DFT results

PBE gives H–Si(O)–NH–Si–CH3 dimers under +1% strain a ΔE(strain + steric) of 0.93 eV per dimer and an IP of 3.83 eV.
PBE gives H2N–Si–O–Si–NH2 dimers at −2% strain a ΔE(strain + steric) of 0.06 eV per dimer and an IP of 3.59 eV.
PBE gives the Si(O)–O–Si dimer terminated by H2N (left) and OH (right) under −1% strain a ΔE(strain + steric) of 0.30 eV per dimer and an IP of 4.36 eV.
PBE gives the H–Si–S–Si(O)–H dimer structure a ΔE(strain + steric) of 0.97 eV per dimer.
PBE predicts that the H3CO–Si–O–Si–Br surface dimer under +1.5% strain has a ΔE(strain + steric) of 0.06 eV per dimer.